Benchmark for Zn(NO3)2 (Pa-3)

Formation energy: calculated: MACE-MPA-0+D3(BJ) (machine-learned potential) -0.768 eV/atom; HSE06 -0.522 eV/atom; PBEsol -0.672 eV/atom; r2SCAN+rVV10 -0.631 eV/atom; MACE-MPA-0 (machine-learned potential) -0.734 eV/atom; r2SCAN -0.579 eV/atom | expt.: -483.7 kJ/mol, or -0.557 eV/atom (formation enthalpy, 298 K); -115.1 kcal/mol, or -0.5546 eV/atom (formation enthalpy); -115.12 kcal/mol, or -0.55468 eV/atom (formation enthalpy, 298 K); -482 kJ/mol, or -0.555 eV/atom (formation enthalpy, 298 K)